Computed values

Sn2Al2Co in C2/m, monoclinic was studied in MACE-MPA-0 (machine-learned potential), where its shear modulus (Hill average) equals 17.50 GPa, its Young's modulus (Hill average) equals 48.66 GPa, its Poisson's ratio (Hill average) equals 0.391, its longitudinal speed of sound in a polycrystal equals 4.000 km/s, its transverse speed of sound in a polycrystal equals 1.696 km/s and its elastic Debye temperature equals 213.4 K. ytterbium(II) iodide (YbI2) in Pnnm, orthorhombic was studied in DFT-PBEsol (remark: 4f levels left out), where its shear modulus (Hill average) equals 10.09 GPa, its Young's modulus (Hill average) equals 26.02 GPa, its Poisson's ratio (Hill average) equals 0.289, its longitudinal speed of sound in a polycrystal equals 2.360 km/s and its transverse speed of sound in a polycrystal equals 1.285 km/s. Within SevenNet-0 (machine-learned potential), ScRhCoSi2 in C2 is found to have a shear modulus (Hill average) of 44.92 GPa, a Young's modulus (Hill average) of 123.2 GPa, a highest zone-centre vibration of the computed cell of 472.6 cm⁻¹, an energy relative to the I-4m2 order of -14.25 meV/atom, a Poisson's ratio (Hill average) of 0.371 and a longitudinal speed of sound in a polycrystal of 6.087 km/s. Within PET-MAD-S 1.6+D3(BJ) (machine-learned potential), Ga4Al4Se7S in P3m1 is found to have a shear modulus (Hill average) of 20.59 GPa, a Young's modulus (Hill average) of 51.68 GPa, an elastic constant C11 of 101.4 GPa, an elastic constant C12 of 27.23 GPa, an elastic constant C13 of 10.82 GPa and an elastic constant C33 of 45.56 GPa.